{"compound": "CaF4Mg", "space_group": "No. 65", "system": "(010) facet, 3.6 Å thick film", "method": "PBEsol", "IP [eV]": 6.79}
{"compound": "ordered Hf0.5Ti0.5Se2", "space_group": "No. 7", "system": "(010) facet, 19.4 Å thick film", "method": "WC", "IP [eV]": 5.69}
{"compound": "disodium telluride (Na2Te)", "space_group": "No. 225", "system": "(110) facet, 15.5 Å thick film", "method": "HSE06@PBE", "IP [eV]": 5.21}
{"compound": "Au2Ge2MgTi", "space_group": "No. 160", "system": "(11-20) facet, 4.3 Å thick film", "method": "PBEsol", "IP [eV]": 4.58}
{"compound": "MgCdZnO3", "space_group": "P3m1", "system": "(11-20) surface, 9.4 Å film", "method": "PBE", "IP [eV]": 5.09}
{"compound": "Bi3Sb3Se4Te5", "system": "sheet", "method": "PBE", "remark": "doubtful", "IP [eV]": 5.08}
{"compound": "cadmium dichloride (CdCl2)", "space_group": "No. 166", "system": "sheet, 2 monolayers", "method": "LAK", "IP [eV]": 8.50}
{"compound": "CNNaO", "space_group": "No. 160", "system": "(11-20) facet, 5.2 Å thick film", "method": "LDA", "IP [eV]": 6.21}
{"compound": "rhombohedral LaOF", "space_group": "R-3m", "system": "(0001) surface, 20.1 Å film", "method": "PW91", "IP [eV]": 5.63}
{"compound": "magnesium germanium nitride (MgGeN2)", "space_group": "No. 156", "system": "(11-20) facet, 8.1 Å thick film", "method": "PBE", "IP [eV]": 4.93}
{"compound": "lithium tetrathiophosphate (Li3PS4)", "space_group": "No. 121", "system": "(100) facet, 11.2 Å thick film", "method": "HSE06@PBE", "IP [eV]": 6.52}
{"compound": "Ge2Mg6Si", "space_group": "No. 71", "system": "(001) facet, 20.2 Å thick film", "method": "PBEsol", "IP [eV]": 3.95}